According to DFT (r2SCAN), CoNiSi2 (No. 11) (2/2 superlattice) has a density of states within about 0.4 eV of the Fermi level of 0.265 states/eV per atom, a spin polarisation near the Fermi level of -25.79 % and a largest spin moment on one atom of 0.553 μB.
According to hybrid DFT (HSE06), ordered Ni2Al0.5Ga0.5SiGe2 (No. 1) (1/1 superlattice) has a density of states within about 0.4 eV of the Fermi level of 0.187 states/eV per atom.
According to DFT (r2SCAN), HfZrCoNi (Amm2) has a density of states within about 0.4 eV of the Fermi level of 0.749 states/eV per atom.
According to DFT (r2SCAN), LiSmTe2 (No. 166) has a density of states within about 0.4 eV of the Fermi level of 0.750 states/eV per atom, a spin polarisation near the Fermi level of 63.84 % and a largest spin moment on one atom of 5.153 μB.